Relaxed structures from a DFT study of these cases:
- an O vacancy with added 2 H near the interface of amorphous HfO2 on monolayer MoS2
- an O vacancy near the interface of amorphous HfO2 on monolayer MoS2

They can include metastable forms and reference structures, such as a clean host or a free molecule. Learned potentials proposed many of the starting structures, and made any amorphous part.

A periodic cell (H10Hf46Mo16O95S32, charge +4), relaxed in r2SCAN+rVV10:
199
Lattice="12.6898 0 0 0 10.9897 0 0 0 19.6023" pbc="T T T"
S 7.778 1.391 1.505
S 11.007 1.395 1.533
S 6.189 4.137 1.546
S 9.402 4.114 1.506
S 12.602 4.118 1.536
S 1.487 6.884 1.537
S 7.777 6.885 1.497
S 10.995 6.866 1.47
S 9.402 9.655 1.493
S 12.607 9.655 1.495
S 1.481 1.399 1.58
S 4.612 1.405 1.583
S 3.045 4.139 1.608
S 4.602 6.909 1.586
S 3.066 9.658 1.555
S 6.2 9.653 1.558
Mo 9.383 5.968 3.03
Mo 11.004 8.712 3.016
Mo 3.043 0.474 3.146
Mo 6.223 0.482 3.112
Mo 9.383 0.482 3.051
Mo 12.575 0.466 3.107
Mo 4.633 3.231 3.145
Mo 7.809 3.222 3.065
Mo 10.987 3.232 3.085
Mo 3.045 5.979 3.142
Mo 6.218 5.982 3.094
Mo 12.573 5.966 3.065
Mo 1.472 8.717 3.083
Mo 4.636 8.732 3.129
Mo 7.807 8.716 3.057
Mo 1.462 3.22 3.154
S 7.821 1.405 4.636
S 10.94 1.386 4.62
S 6.259 4.153 4.647
S 9.39 4.157 4.618
S 7.83 6.896 4.612
S 10.953 6.88 4.564
S 9.419 9.608 4.56
S 12.565 9.603 4.603
S 1.444 1.375 4.706
S 4.644 1.387 4.692
S 3.051 4.158 4.727
S 12.544 4.165 4.657
S 1.436 6.896 4.66
S 4.654 6.896 4.678
S 3.035 9.615 4.679
S 6.254 9.631 4.667
H 11.217 7.924 6.641
H 8.842 10.012 6.687
H 5.236 3.63 6.757
H 5.117 1.191 7.01
H 8.96 3.432 7.137
O 11.975 7.826 7.232
O 11.789 10.674 7.161
O 11.921 2.504 7.314
H 6.239 5.511 7.301
Hf 10.563 1.133 7.422
O 9.013 10.682 7.36
O 6.68 6.34 7.513
O 3.412 6.59 7.629
O 5.258 3.879 7.698
O 8.887 2.84 7.909
O 1.781 9.93 7.933
O 4.163 9.952 7.905
O 5.216 1.194 7.982
O 1.253 4.885 7.984
O 2.554 2.685 8.122
Hf 3.31 4.731 8.207
Hf 2.831 0.62 8.411
Hf 12.49 6.189 8.354
O 11.146 4.789 8.457
O 7.508 8.898 8.514
Hf 12.548 9.493 8.496
Hf 3.109 8.3 8.555
Hf 6.795 2.611 8.748
Hf 0.504 3.022 8.688
Hf 5.942 10.117 8.79
O 1.107 7.711 8.956
O 7.399 0.666 9.207
O 0.898 1.099 9.276
Hf 7.162 6.946 9.275
O 10.422 0.638 9.363
O 9.127 6.355 9.408
Hf 9.063 9.98 9.412
O 7.395 4.456 9.548
O 5.189 8.038 9.458
O 10.684 8.798 9.47
Hf 9.58 4.341 9.686
O 3.615 5.143 10.118
O 3.146 0.284 10.291
O 11.25 3.108 10.443
O 12.202 6.425 10.358
O 5.902 2.516 10.475
O 1.019 3.719 10.532
O 0.429 9.747 10.463
O 2.938 8.213 10.631
O 5.738 10.511 10.694
O 8.561 2.642 10.796
O 8.408 8.459 10.86
Hf 10.161 7.277 10.996
O 6.343 6.193 11.07
Hf 10.286 1.525 11.246
Hf 4.473 6.95 11.234
Hf 0.798 7.899 11.192
Hf 1.121 0.559 11.27
O 8.808 10.914 11.27
O 10.268 5.237 11.41
Hf 7.007 1 11.451
Hf 6.722 4.152 11.617
Hf 2.768 3.996 11.733
Hf 12.236 4.633 11.744
Hf 4.029 10.232 11.876
O 1.457 5.575 12.021
O 11.616 8.167 12.107
O 12.021 0.795 12.179
O 2.007 2.153 12.321
O 4.83 4.143 12.377
O 5.091 8.549 12.409
O 2.103 10.307 12.506
Hf 8.246 9.266 12.776
O 4.718 0.704 12.879
O 6.911 2.424 12.974
O 8.144 4.687 12.99
O 9.281 7.367 13.001
O 1.489 7.948 13.031
O 3.702 6.494 13.062
O 9.776 1.723 13.204
O 7.133 10.85 13.193
O 12.37 3.539 13.39
O 9.953 9.825 13.482
O 12.176 6.127 13.673
O 2.697 4.114 13.775
Hf 11.123 0.39 14.148
Hf 1.733 6.142 14.065
Hf 11.044 7.95 14.107
O 5.992 5.932 14.175
Hf 1.341 2.546 14.283
Hf 8.54 3.042 14.277
Hf 4.963 7.707 14.324
O 7.128 8.299 14.34
Hf 8.028 6.291 14.401
Hf 1.583 9.49 14.42
Hf 5.914 0.908 14.489
Hf 4.621 4.482 14.518
O 12.231 9.636 14.503
O 1.751 0.537 14.757
O 3.541 9.107 14.822
O 4.724 2.473 15.137
O 9.976 6.17 15.145
Hf 11.552 4.796 15.241
O 12.432 1.729 15.378
O 10.194 3.259 15.432
O 0.917 4.598 15.411
O 1.281 7.591 15.4
O 7.51 1.809 15.509
O 7.785 4.532 15.493
O 3.46 5.961 15.457
O 5.668 10.339 15.669
O 10.145 0.552 15.809
O 9.93 8.713 15.856
O 2.226 2.604 16.191
O 5.227 7.824 16.338
O 11.954 6.571 16.435
O 7.825 6.938 16.45
O 5.252 4.504 16.586
Hf 7.049 8.898 16.595
O 1.615 9.676 16.679
Hf 1.253 0.708 16.807
Hf 3.88 9.526 16.86
Hf 11.199 2.085 17.075
Hf 4.207 2.457 17.138
Hf 10.128 7.123 17.126
O 8.053 10.546 17.097
O 11.781 4.092 17.207
Hf 7.186 5.077 17.329
Hf 0.776 7.757 17.299
O 12.031 0.116 17.427
O 3.319 0.533 17.355
Hf 1.182 4.006 17.378
Hf 10.215 10.192 17.369
Hf 7.73 1.557 17.505
Hf 3.777 6.022 17.47
O 3.054 7.932 17.815
O 5.792 1.582 17.922
O 1.593 5.958 17.876
O 11.548 8.474 17.963
O 0.49 2.214 18.063
O 7.834 3.442 18.111
O 3.229 4.032 18.065
O 5.638 9.433 18.141
O 9.715 1.252 18.207
O 9.12 5.68 18.236
O 8.869 8.53 18.218
O 5.657 6.101 18.496
H 5.83 10.285 18.563
H 9.5 4.905 18.669
H 5.827 6.879 19.042
H 8.728 8.362 19.156

A periodic cell (H10Hf46Mo16O95S32, charge +4), relaxed in r2SCAN+rVV10:
199
Lattice="12.6898 0 0 0 10.9897 0 0 0 19.6023" pbc="T T T"
S 7.795 1.382 1.499
S 11.025 1.379 1.517
S 6.213 4.131 1.537
S 9.416 4.109 1.496
S 12.618 4.111 1.512
S 1.511 6.878 1.52
S 7.796 6.874 1.499
S 11.01 6.862 1.461
S 3.093 9.645 1.548
S 9.42 9.643 1.488
S 12.628 9.644 1.488
S 1.505 1.38 1.56
S 4.638 1.391 1.574
S 3.077 4.129 1.587
S 4.629 6.899 1.586
S 6.223 9.639 1.556
Mo 9.402 0.471 3.04
Mo 9.407 5.96 3.027
Mo 12.593 5.964 3.045
Mo 11.025 8.705 3.01
Mo 3.066 0.464 3.135
Mo 6.243 0.47 3.108
Mo 12.597 0.455 3.094
Mo 1.489 3.207 3.12
Mo 4.662 3.22 3.135
Mo 7.825 3.217 3.058
Mo 11.001 3.217 3.063
Mo 3.066 5.967 3.128
Mo 6.24 5.966 3.096
Mo 1.495 8.709 3.073
Mo 4.658 8.72 3.128
Mo 7.828 8.705 3.058
S 7.843 1.397 4.627
S 10.959 1.374 4.601
S 9.412 4.144 4.607
S 12.565 4.152 4.612
S 1.458 6.885 4.642
S 7.852 6.882 4.614
S 10.982 6.878 4.559
S 9.442 9.602 4.557
S 12.588 9.592 4.599
S 1.467 1.372 4.688
S 4.664 1.38 4.683
S 3.076 4.138 4.699
S 6.276 4.138 4.654
S 4.668 6.88 4.677
S 3.055 9.608 4.673
S 6.274 9.621 4.667
H 1.024 4.634 6.489
H 8.855 9.99 6.692
H 11.278 7.512 6.767
H 5.032 1.276 7.042
H 8.924 3.462 7.099
O 11.724 10.641 7.176
O 11.878 2.508 7.261
H 6.185 5.506 7.327
O 8.969 10.689 7.349
Hf 10.509 1.133 7.396
O 1.204 4.708 7.443
O 12.038 7.585 7.364
O 6.677 6.319 7.519
O 3.323 6.51 7.744
O 8.835 2.88 7.877
O 5.236 3.919 7.866
O 4.143 9.946 7.936
O 5.137 1.206 8.012
O 1.744 9.916 7.963
O 2.538 2.683 8.268
Hf 3.445 4.598 8.27
Hf 2.814 0.605 8.443
Hf 12.493 9.383 8.426
O 11.167 4.834 8.478
O 7.488 8.924 8.55
Hf 0.019 6.025 8.602
Hf 3.112 8.275 8.582
Hf 6.682 2.756 8.663
Hf 0.388 2.969 8.704
Hf 5.932 10.171 8.796
O 1.14 7.699 9.07
O 7.37 0.703 9.206
O 10.374 0.726 9.346
O 0.859 1.132 9.313
Hf 7.154 6.954 9.268
O 9.128 6.394 9.442
Hf 9.05 10.021 9.419
O 5.188 8.021 9.458
O 10.656 8.834 9.462
O 7.435 4.5 9.559
Hf 9.582 4.389 9.658
O 0.915 4.519 9.902
O 3.734 5.133 10.206
O 3.098 0.291 10.327
O 11.501 3.056 10.439
O 0.332 9.817 10.381
O 5.955 2.57 10.48
O 12.177 6.568 10.524
O 2.961 8.272 10.664
O 5.677 10.576 10.7
O 8.687 2.745 10.85
O 8.42 8.516 10.887
Hf 10.174 7.312 11.027
O 6.376 6.209 11.099
Hf 4.501 6.975 11.215
Hf 0.772 8.07 11.233
Hf 1.073 0.55 11.261
Hf 10.326 1.566 11.265
O 8.856 10.97 11.28
Hf 7.055 1.025 11.373
O 10.301 5.219 11.383
Hf 6.797 4.17 11.623
Hf 12.276 4.676 11.706
Hf 2.972 4.035 11.809
Hf 4.002 10.222 11.897
O 1.811 2.373 12.064
O 1.503 5.39 12.12
O 12.019 0.775 12.236
O 11.58 8.311 12.161
O 5.094 8.554 12.428
O 4.935 4.091 12.477
O 2.012 10.23 12.451
Hf 8.226 9.273 12.796
O 4.508 0.687 13.009
O 6.949 2.386 12.951
O 8.178 4.685 13.023
O 3.712 6.433 13.024
O 9.279 7.365 13.01
O 1.504 7.894 13.045
O 7.019 10.819 13.088
O 9.793 1.726 13.226
O 12.302 3.562 13.387
O 12.152 6.146 13.635
O 9.897 9.848 13.556
O 2.8 4.01 13.843
Hf 1.772 6.115 14.082
Hf 11.037 7.95 14.137
Hf 11.108 0.378 14.174
Hf 1.289 2.58 14.242
O 6.003 5.949 14.189
Hf 8.538 3.023 14.297
Hf 4.957 7.695 14.323
Hf 8.028 6.292 14.421
O 7.129 8.306 14.358
Hf 1.571 9.474 14.416
Hf 5.899 0.891 14.452
O 12.222 9.623 14.548
Hf 4.691 4.459 14.593
O 1.695 0.56 14.667
O 3.542 9.124 14.798
O 4.782 2.463 15.2
Hf 11.539 4.796 15.2
O 9.96 6.156 15.164
O 12.417 1.765 15.388
O 0.916 4.588 15.364
O 1.323 7.582 15.398
O 7.507 1.779 15.51
O 10.174 3.27 15.459
O 7.739 4.518 15.502
O 3.49 5.97 15.453
O 5.686 10.347 15.669
O 10.136 0.571 15.839
O 9.907 8.713 15.885
O 2.207 2.595 16.159
O 5.222 7.838 16.332
O 11.956 6.621 16.364
O 7.822 6.933 16.466
O 5.253 4.521 16.637
Hf 7.053 8.899 16.6
O 1.614 9.693 16.641
Hf 1.231 0.726 16.765
Hf 3.881 9.529 16.843
Hf 11.184 2.105 17.088
Hf 10.138 7.121 17.138
O 8.054 10.539 17.132
Hf 4.2 2.428 17.161
O 11.788 4.123 17.182
O 3.303 0.533 17.336
Hf 0.779 7.767 17.283
O 12.033 0.124 17.421
Hf 1.181 4.001 17.353
Hf 7.194 5.08 17.354
Hf 10.212 10.198 17.392
Hf 7.722 1.551 17.51
Hf 3.775 6.025 17.48
O 1.585 5.96 17.845
O 3.046 7.942 17.804
O 5.789 1.583 17.958
O 11.56 8.467 17.971
O 0.484 2.223 18.051
O 7.844 3.436 18.115
O 3.211 4.027 18.052
O 5.628 9.437 18.137
O 9.713 1.256 18.226
O 9.131 5.675 18.246
O 8.88 8.519 18.236
O 5.656 6.126 18.501
H 5.821 10.284 18.567
H 9.51 4.901 18.681
H 5.823 6.904 19.048
H 8.733 8.346 19.173

A periodic cell (H10Hf46Mo16O95S32, charge +2), relaxed in r2SCAN+rVV10:
199
Lattice="12.6898 0 0 0 10.9897 0 0 0 19.6023" pbc="T T T"
S 0.603 10.043 1.349
S 2.209 1.795 1.351
S 11.686 1.765 1.384
S 0.625 4.513 1.387
S 2.208 7.278 1.444
S 11.692 7.256 1.411
S 10.078 10.031 1.429
S 3.804 10.072 1.45
S 5.353 1.793 1.504
S 8.484 1.8 1.51
S 10.089 4.517 1.473
S 3.768 4.553 1.48
S 6.923 4.556 1.546
S 8.481 7.273 1.542
S 6.921 10.058 1.536
S 5.358 7.326 1.575
Mo 0.642 0.89 2.882
Mo 2.174 3.561 2.941
Mo 11.717 9.121 2.936
Mo 3.7 0.913 2.976
Mo 10.127 0.87 2.991
Mo 11.729 3.594 2.963
Mo 0.607 6.353 2.965
Mo 10.124 6.362 3.014
Mo 2.177 9.15 2.959
Mo 6.929 0.885 3.098
Mo 5.321 3.618 3.068
Mo 8.527 3.62 3.069
Mo 3.748 6.38 3.059
Mo 6.921 6.376 3.12
Mo 8.524 9.122 3.055
Mo 5.332 9.154 3.091
S 11.804 1.77 4.497
S 0.624 4.473 4.508
S 11.735 7.297 4.497
S 10.173 10.021 4.527
S 0.625 10.102 4.48
S 5.248 1.788 4.604
S 8.581 1.783 4.625
S 3.683 4.493 4.576
S 6.923 4.517 4.643
S 10.172 4.525 4.57
S 2.136 7.323 4.554
S 8.563 7.286 4.626
S 6.937 10.038 4.646
S 3.665 10.12 4.567
S 5.304 7.307 4.655
S 2.36 2.125 6.65
H 8.414 10.059 6.699
H 4.66 2.94 6.985
H 10.861 7.36 7.079
H 8.62 3.261 7.201
H 6.185 5.356 7.171
O 11.71 10.608 7.243
O 8.91 10.574 7.343
O 11.752 7.404 7.447
Hf 10.412 1.02 7.501
O 11.63 2.579 7.552
O 5.07 3.581 7.607
O 6.442 6.195 7.56
O 3.394 6.476 7.595
O 1.285 4.743 7.687
H 10.951 3.929 7.843
O 4.046 9.643 7.835
O 8.627 2.68 7.98
O 1.653 9.617 7.959
Hf 3.264 4.611 8.211
O 10.636 4.799 8.25
Hf 2.857 0.317 8.308
O 4.93 0.935 8.273
Hf 0.724 2.773 8.445
Hf 12.384 9.196 8.399
O 7.301 8.824 8.489
Hf 12.514 5.781 8.598
Hf 2.996 8.066 8.63
Hf 6.427 2.34 8.757
Hf 5.714 10.032 8.876
O 1.01 7.384 9.042
O 7.247 0.513 9.247
O 0.856 0.97 9.216
Hf 6.93 6.885 9.284
O 10.192 0.572 9.389
O 10.447 8.721 9.439
Hf 8.833 9.891 9.418
O 8.849 6.254 9.452
O 2.625 3.095 9.553
O 7.111 4.272 9.562
O 5.031 7.95 9.567
Hf 9.218 4.227 9.737
O 0.189 4.154 9.866
O 3.468 5.393 10.105
O 2.94 0.028 10.298
O 0.181 9.597 10.336
O 11.89 6.424 10.45
O 5.662 2.363 10.554
O 10.805 3.063 10.597
O 2.773 8.139 10.74
O 5.561 10.412 10.806
O 8.268 2.525 10.932
O 8.166 8.391 10.862
Hf 9.935 7.226 10.989
O 6.217 6.094 11.115
Hf 0.926 0.394 11.175
Hf 0.582 7.826 11.19
Hf 10.057 1.4 11.313
Hf 4.329 6.834 11.306
O 8.604 10.798 11.312
O 9.967 5.205 11.421
Hf 6.828 0.911 11.502
Hf 2.68 3.867 11.463
Hf 6.52 4.027 11.605
Hf 11.906 4.548 11.691
O 1.241 5.285 11.925
Hf 3.794 10.06 11.882
O 1.532 2.178 12.061
O 11.377 8.147 12.138
O 11.796 0.623 12.155
O 4.594 4.114 12.284
O 4.956 8.459 12.486
O 1.815 10.133 12.47
Hf 8.001 9.157 12.796
O 4.349 0.517 13.014
O 6.606 2.316 13.045
O 7.921 4.55 13.021
O 9.03 7.267 13.007
O 1.244 7.767 13.021
O 3.475 6.415 13.123
O 6.906 10.754 13.241
O 9.545 1.578 13.266
O 12.048 3.424 13.367
O 9.706 9.706 13.521
O 11.923 5.997 13.594
O 2.517 3.901 13.677
Hf 1.529 5.95 13.986
Hf 10.923 0.239 14.149
Hf 10.811 7.816 14.103
Hf 1.074 2.465 14.156
O 5.753 5.811 14.176
Hf 8.288 2.907 14.298
Hf 7.787 6.161 14.403
Hf 4.76 7.608 14.352
O 6.915 8.179 14.393
Hf 1.357 9.339 14.386
Hf 5.645 0.761 14.505
Hf 4.374 4.34 14.484
O 12.006 9.477 14.55
O 1.469 0.428 14.657
O 3.317 9 14.821
O 4.514 2.364 15.142
O 9.724 6.024 15.13
Hf 11.31 4.661 15.172
O 12.196 1.639 15.35
O 0.679 4.454 15.319
O 1.132 7.42 15.357
O 7.276 1.669 15.531
O 9.94 3.142 15.457
O 7.539 4.405 15.512
O 3.185 5.726 15.465
O 5.448 10.178 15.701
O 9.935 0.418 15.808
O 9.661 8.588 15.863
O 2.002 2.488 16.11
O 11.719 6.508 16.304
O 4.987 7.673 16.369
O 7.593 6.804 16.478
O 5.017 4.378 16.589
Hf 6.832 8.766 16.63
O 1.391 9.563 16.62
Hf 1.024 0.607 16.72
Hf 3.654 9.406 16.857
Hf 10.975 1.978 17.049
Hf 3.964 2.347 17.116
Hf 9.902 6.999 17.098
O 7.832 10.416 17.131
O 11.568 4.005 17.159
Hf 0.562 7.638 17.225
O 3.081 0.417 17.305
Hf 0.963 3.884 17.305
Hf 6.941 4.945 17.346
O 11.826 0.004 17.404
Hf 10.009 10.071 17.375
Hf 7.501 1.429 17.5
Hf 3.537 5.889 17.453
O 1.345 5.84 17.825
O 2.809 7.813 17.791
O 5.552 1.455 17.886
O 11.342 8.344 17.919
O 0.279 2.107 18.004
O 7.6 3.312 18.128
O 2.97 3.9 18.055
O 9.508 1.141 18.191
O 8.892 5.568 18.242
O 8.69 8.422 18.242
O 5.412 9.29 18.175
O 5.387 5.929 18.52
H 5.612 10.132 18.61
H 9.289 4.808 18.686
H 5.538 6.661 19.14
H 8.576 8.16 19.169

A periodic cell (H10Hf46Mo16O95S32, charge +2), relaxed in r2SCAN+rVV10:
199
Lattice="12.6898 0 0 0 10.9897 0 0 0 19.6023" pbc="T T T"
S 11.673 1.735 1.394
S 2.197 1.766 1.371
S 0.612 4.482 1.405
S 11.678 7.224 1.421
S 0.592 10.012 1.362
S 10.061 10 1.44
S 5.337 1.762 1.52
S 8.464 1.769 1.523
S 3.754 4.52 1.504
S 10.07 4.486 1.484
S 2.196 7.245 1.463
S 3.79 10.041 1.469
S 6.903 4.522 1.563
S 8.462 7.242 1.55
S 5.34 7.292 1.596
S 6.902 10.026 1.552
Mo 0.627 0.86 2.895
Mo 11.702 9.091 2.945
Mo 10.11 0.839 2.999
Mo 3.689 0.882 2.996
Mo 2.159 3.529 2.962
Mo 11.711 3.564 2.976
Mo 0.59 6.322 2.981
Mo 10.105 6.332 3.024
Mo 2.162 9.118 2.976
Mo 6.91 0.854 3.113
Mo 5.306 3.583 3.093
Mo 8.509 3.59 3.083
Mo 3.732 6.345 3.083
Mo 6.905 6.342 3.136
Mo 5.316 9.12 3.11
Mo 8.508 9.091 3.067
S 11.784 1.737 4.507
S 0.603 4.444 4.524
S 11.714 7.269 4.508
S 10.16 9.99 4.534
S 0.608 10.071 4.492
S 5.234 1.757 4.63
S 8.567 1.751 4.638
S 3.668 4.457 4.605
S 10.154 4.496 4.582
S 2.117 7.292 4.571
S 8.547 7.255 4.638
S 3.65 10.088 4.585
S 6.91 4.485 4.663
S 5.292 7.272 4.675
S 6.922 10.005 4.661
S 2.33 2.057 6.655
H 8.382 10.039 6.686
H 10.947 7.251 7.088
H 8.623 3.303 7.165
O 8.909 10.546 7.311
O 11.714 10.586 7.267
H 6.137 5.305 7.364
Hf 10.394 0.991 7.452
O 11.634 2.547 7.522
O 6.512 6.181 7.544
O 3.442 6.471 7.497
O 11.829 7.339 7.472
O 1.319 4.648 7.699
O 5.119 3.729 7.771
H 10.992 3.931 7.835
O 4.06 9.583 7.82
O 8.613 2.724 7.945
O 1.653 9.522 7.938
Hf 3.379 4.621 8.103
Hf 2.82 0.215 8.243
O 4.861 0.931 8.297
O 10.741 4.786 8.296
Hf 0.698 2.714 8.381
Hf 12.379 9.16 8.414
O 7.288 8.83 8.486
Hf 6.351 2.438 8.644
Hf 12.616 5.746 8.627
Hf 3.044 7.995 8.641
Hf 5.712 10.063 8.864
O 1.067 7.333 9.084
O 7.229 0.525 9.205
O 0.87 0.951 9.21
O 10.176 0.593 9.348
Hf 6.944 6.889 9.278
O 8.883 6.256 9.434
O 10.453 8.724 9.421
Hf 8.824 9.901 9.395
O 2.875 2.953 9.611
O 7.158 4.306 9.594
O 5.02 7.896 9.572
H 3.635 2.343 9.678
Hf 9.232 4.228 9.732
O 0.458 4.075 9.981
O 3.359 5.424 10.035
O 2.939 0.004 10.257
O 0.212 9.564 10.337
O 11.9 6.373 10.441
O 5.654 2.398 10.5
O 10.876 3.069 10.55
O 2.792 8.126 10.782
O 8.182 8.4 10.844
O 5.565 10.418 10.793
O 8.312 2.544 10.93
Hf 9.939 7.221 10.973
O 6.231 6.114 11.114
Hf 0.926 0.382 11.177
Hf 0.608 7.782 11.215
Hf 10.068 1.417 11.279
Hf 4.322 6.759 11.333
O 8.617 10.816 11.279
Hf 6.841 0.942 11.426
O 9.973 5.189 11.432
Hf 2.547 3.96 11.487
Hf 6.496 4.051 11.578
Hf 11.907 4.54 11.685
Hf 3.788 10.021 11.837
O 1.203 5.434 11.959
O 11.798 0.63 12.137
O 1.528 2.199 12.052
O 11.385 8.132 12.114
O 4.529 4.265 12.195
O 4.978 8.441 12.45
O 1.825 10.159 12.477
Hf 7.992 9.184 12.767
O 4.306 0.478 13.004
O 6.572 2.346 12.989
O 7.893 4.579 13.005
O 9.028 7.285 12.988
O 1.231 7.814 13.058
O 9.552 1.608 13.237
O 3.464 6.461 13.196
O 6.903 10.796 13.185
O 12.055 3.454 13.363
O 9.697 9.729 13.496
O 2.483 3.951 13.633
O 11.919 6.037 13.653
Hf 1.495 6.002 14.038
Hf 10.908 0.27 14.137
Hf 10.796 7.853 14.082
Hf 1.069 2.482 14.161
O 5.744 5.858 14.185
Hf 8.278 2.93 14.262
Hf 4.787 7.683 14.343
Hf 5.619 0.78 14.448
Hf 7.791 6.186 14.393
O 6.935 8.214 14.383
Hf 1.346 9.378 14.402
Hf 4.346 4.411 14.475
O 11.994 9.513 14.525
O 1.472 0.456 14.66
O 3.296 9.001 14.832
O 4.505 2.413 15.088
O 9.73 6.077 15.136
Hf 11.294 4.688 15.205
O 12.191 1.659 15.337
O 0.662 4.463 15.329
O 9.925 3.166 15.438
O 1.077 7.457 15.396
O 7.263 1.691 15.481
O 7.55 4.432 15.494
O 3.117 5.692 15.512
O 5.445 10.178 15.643
O 9.924 0.445 15.797
O 9.688 8.617 15.86
O 2.004 2.516 16.097
O 11.718 6.458 16.424
O 4.981 7.694 16.372
O 7.591 6.835 16.472
O 5.016 4.408 16.566
Hf 6.823 8.794 16.624
O 1.384 9.589 16.64
Hf 1.03 0.631 16.725
Hf 3.643 9.42 16.857
Hf 10.972 1.987 17.043
Hf 3.973 2.376 17.076
Hf 9.898 7.031 17.111
O 7.829 10.439 17.105
O 11.563 3.988 17.171
O 3.09 0.443 17.281
Hf 0.965 3.901 17.314
Hf 6.943 4.968 17.329
Hf 0.551 7.65 17.274
O 11.821 0.03 17.394
Hf 10.006 10.096 17.372
Hf 7.504 1.455 17.451
Hf 3.531 5.899 17.475
O 5.559 1.473 17.84
O 2.801 7.83 17.8
O 1.351 5.847 17.867
O 11.336 8.387 17.931
O 0.297 2.117 18.008
O 7.599 3.33 18.101
O 2.98 3.902 18.055
O 9.499 1.158 18.18
O 8.886 5.588 18.237
O 8.681 8.455 18.247
O 5.402 9.353 18.155
O 5.392 5.927 18.522
H 5.593 10.213 18.561
H 9.282 4.83 18.684
H 5.543 6.623 19.183
H 8.566 8.202 19.175
